Computed values

* triclinic Cu<sub>3</sub>Nb<sub>2</sub>O<sub>8</sub> [#2], at 300 kelvin: DFT (r2SCAN) median phonon MFP for thermal transport 14 nm, median v<sub>g</sub> of heat-carrying phonons 2.6 km s⁻¹, median relaxation time of heat-carrying phonons 4.7 ps
* monoclinic Bi<sub>2</sub>(SO<sub>4</sub>)<sub>3</sub> [#15], mobile electrons: r2SCAN + spin-orbit coupling (remark: The electrons are so heavy that they may hop rather than move in bands, which the calculation assumes) S (300 K, doping 1e+18 cm⁻³) -708 uV/K, S (300 K, doping 1e+19 cm⁻³) -509 uV/K, S (300 K, doping 1e+20 cm⁻³) -311 uV/K, S (300 K, doping 1e+21 cm⁻³) -118 uV/K